monoclinic CoFe₂Si in No. 12 by r²SCAN → mean atomic volume 11.2 Å3/atom